Computed values

InScAl2O6 (space group P21/c), (001)-oriented surface, 5.1 Å thick | DFT-PBE | electron affinity 4.3 eV
AlInGaAs3 (space group Cc) | DFT-PBEsol | ΔH_f -0.3 eV/atom
Cu4InGa3O8 (space group P2/m) | DFT-r2SCAN | unit-cell edge length a 5.305 Å | unit cell dimension b 3.044 Å | length of lattice vector c 11.47 Å | angle between the a and c axes of the conventional cell 90.26 deg
In2AsP (space group P-4m2) | DFT-PBE | bulk elastic modulus 54 GPa
GaAlN2 (space group R-3m), (11-20)-oriented surface, 4.4 Å thick | PET-OMat-S (machine-learned potential) | surface formation energy 2.5 J m-2
HfWO4 (space group P4/mmm), (101) surface, 5.7 Å film | DFT-PBE | density of states within about 0.2 eV of the Fermi energy 0.685 states/eV per atom
rocksalt PbTe | SevenNet-0 (machine-learned potential) | ΔH_f -0.4 eV/atom; vs experiment: formation enthalpy -70.2 kJ/mol (NaCl type (B1), 298 K)
ZrO2 (space group P42/nmc), (100)-oriented surface, 16.3 Å thick | DFT-PBE | electron affinity 2.3 eV; vs experiment: ZrO2 (phase not stated): electron affinity 2.4 eV